First-principles data

We ran r²SCAN on In2TeS [Fmmm] (+1.6% biaxial strain in the (001) plane) and found that its lattice parameter a is 7.096 angstrom, its lattice parameter b is 11.94 angstrom, its c is 11.63 angstrom, its ρ is 5.247 g/cm³, its average nearest-neighbor distance ⟨dNN⟩ is 2.840 angstrom and its shortest Te nearest-neighbour distance is 2.833 angstrom.
When Ca5Co2Cd [I4/mcm] is calculated with GGA-PBE, the lattice parameter a is 7.746 angstrom and the c is 14.99 angstrom.
We ran GGA-PBE on ordered Sn₀.₁Si₀.₄Ge₀.₅ [I4̄m2] and found that its lattice parameter a is 4.039 angstrom, its c is 28.61 angstrom, its ρ is 4.228 g/cm³, its average nearest-neighbor distance ⟨dNN⟩ is 2.457 angstrom, its shortest Sn nearest-neighbour distance is 2.615 angstrom and its maximum first-shell bond length around tin is 2.615 angstrom.
When AlB₂N₂P [Cm] (under uniaxial strain of -1.5% in the [001] direction) is calculated with PBE+D3(BJ), the lattice parameter a is 10.83 angstrom, the lattice parameter b is 2.905 angstrom, the c is 4.775 angstrom, the ρ is 2.405 g/cm³, the average nearest-neighbor distance ⟨dNN⟩ is 1.591 angstrom and the shortest Al nearest-neighbour distance is 1.791 angstrom.
We ran GGA-PBE on CoCuAl [P3m1] and found that its lattice parameter a is 2.666 angstrom, its c is 6.093 angstrom, its ρ is 6.620 g/cm³ and its average nearest-neighbor distance ⟨dNN⟩ is 2.500 angstrom.
When 3R-MoSSe [R3m] is calculated with r2SCAN+D3(BJ) (remark: doubtful), the lattice parameter a is 3.237 angstrom and the c is 18.94 angstrom.
We ran GGA-PBE on GeSi7C8 [P3m1] (-1.5% uniaxial strain along [0001]) and found that its lattice parameter a is 3.118 angstrom, its c is 20.09 angstrom, its ρ is 3.587 g/cm³, its average nearest-neighbor distance ⟨dNN⟩ is 1.885 angstrom, its shortest C nearest-neighbour distance is 1.864 angstrom and its maximum first-shell bond length around carbon is 1.984 angstrom.
We ran GGA-PBEsol on HfNiGe2 [Pmn21] (+2.4% uniaxial strain along [001]) and found that its lattice parameter a is 3.864 angstrom, its lattice parameter b is 5.925 angstrom, its c is 5.531 angstrom, its ρ is 10.03 g/cm³, its average nearest-neighbor distance ⟨dNN⟩ is 2.465 angstrom and its shortest Hf nearest-neighbour distance is 2.698 angstrom.